First-principles data

- Ni₁₂In₆TaTe₁₂ (space group P1̄, no. 2), (010) surface: r²SCAN (remark: on (010), next to Ni) barrier to splitting gaseous CH4 in r2SCAN 2.44 eV, energy of CH4's fragments side by side in r2SCAN 2.39 eV, transition-state energy for splitting CH4 in r2SCAN 2.44 eV
- ilmenite-type zinc metatitanate, (0001) surface: r²SCAN (remark: on (0001), C next to Zn, H to O and Zn) barrier to splitting gaseous CH4 in r2SCAN 1.19 eV, barrier to splitting adsorbed CH4 in r2SCAN 1.36 eV, transition-state energy for splitting CH4 in r2SCAN 1.19 eV
- Co₂GaAl (space group Fm3̄m, no. 225), (110) surface: r²SCAN (remark: on (110), next to Co) barrier to splitting gaseous CH4 in r2SCAN 0.79 eV, transition-state energy for splitting CH4 in r2SCAN 0.79 eV, energy of CH4's fragments side by side in r2SCAN 0.36 eV
- Sr₃ZrTi₂N₆ (space group Pmmn, no. 59), (001) surface: r²SCAN (remark: on (001), C next to Sr, H to N and Sr) barrier to splitting gaseous CH4 in r2SCAN 0.47 eV, barrier to splitting adsorbed CH4 in r2SCAN 0.60 eV, transition-state energy for splitting CH4 in r2SCAN 0.47 eV
- CoSnIrTe₂S (space group P2₁, no. 4), (001) surface: r²SCAN (remark: on (001), next to Ir) barrier to splitting gaseous CH4 in r2SCAN 0.27 eV, barrier to splitting adsorbed CH4 in r2SCAN 0.41 eV, transition-state energy for splitting CH4 in r2SCAN 0.27 eV, energy of CH4's fragments side by side in r2SCAN -0.01 eV
- NbGaSb (space group P4/nmm), (100) surface: r²SCAN (remark: on (100), next to Nb) barrier to splitting gaseous CH4 in r2SCAN 0.15 eV, barrier to splitting adsorbed CH4 in r2SCAN 0.46 eV, transition-state energy for splitting CH4 in r2SCAN 0.15 eV, energy of CH4's fragments side by side in r2SCAN -0.81 eV
- MgBeSi₂N₄ (space group Pc, no. 7), (010) surface: r²SCAN (remark: on (010), C next to Mg, H to Mg and N) barrier to splitting gaseous CH4 in r2SCAN 0.25 eV, barrier to splitting adsorbed CH4 in r2SCAN 0.49 eV, transition-state energy for splitting CH4 in r2SCAN 0.25 eV
- AlVO₃ (space group R3̄, no. 148), (011̄2) surface: r²SCAN (remark: on (01−12), C next to V, H to O and V) barrier to splitting gaseous CH4 in r2SCAN 1.01 eV, barrier to splitting adsorbed CH4 in r2SCAN 1.30 eV, transition-state energy for splitting CH4 in r2SCAN 1.01 eV